Calculated properties

SrMg4In8 (I4/mmm), (110) surface by r2SCAN → surface energy γ 0.60 J m⁻²
wurtzite indium nitride (P6_3mc), Zn in an interstitial position by r2SCAN → binding energy Eb of one inserted Zn atom -2.96 eV, insertion voltage V_ins (one Zn atom added) -1.48 V, relaxation volume of one Zn interstitial 17.8 Å3, change in total magnetic moment of the cell on adding one Zn atom 0.00 Bohr magnetons
MnP-type nickel monosilicide, Ga in an interstitial position by r2SCAN → change in total magnetic moment of the cell on adding one Ga atom 0.00 Bohr magnetons
CuGaTe4Zn2(102) surface (I-42m) by the study of adsorption in HSE06 (starting from r2SCAN's structures) → ΔE_ads(CO) at the HSE06 level -0.51 eV
Ce2NBr (P63/mmc) by r2SCAN → total magnetic moment per atom 0.00 μ_B/atom
NbTe5 (Cmcm) by vdW-DF-cx → mass per unit volume 6.75 g/cm^3, energy relative to competing phases 65 meV/atom, N(EF) 0.55 per eV per atom
CuInMg2S4 (I-42m) by HISS → HISS-predicted energy gap 2.95 eV, computed smallest vertical gap relative to the band gap Eg, both from HISS 0.00 eV
γ-Nb4N3 (I4/mmm), (100) surface by LDA → surface energy γ 2.03 J m⁻²
Ga3Mg3Ni(010) surface (C2/m), spin-unpolarized by r2SCAN (remark: perhaps lowered by a distortion) → surface energy γ 1.01 J m⁻²
Na2ZnSiO4 (sodium zinc orthosilicate) (Pc) by HSE06 → formation energy from the elements -2.23 eV per atom
Cu2GeLi (Fm-3m) by r2SCAN → G-modulus 45 GPa, Young modulus 118 GPa
Gd3Y5O12 (P1) by r2SCAN → largest {hkl} Wulff area fraction 24 %
BaAg2SiTe4 (I222) by r2SCAN+rVV10 → G-modulus 13 GPa, Young modulus 34 GPa
GeMg2P4Sn (I-4) by QSGW with the vertex → vertex-corrected QSGW band gap 2.58 eV, vertex-corrected QSGW direct band gap 2.58 eV
Pb3TiO5 (P4mm) by r2SCAN → G-modulus 28 GPa, Young modulus 70 GPa
LiNiScSn (F-43m) by r2SCAN, with faces that a learned potential relaxed and DFT didn't → formation energy of a 5 nm nanoparticle from MLIP-relaxed slabs (no DFT relaxation) -0.445 eV per atom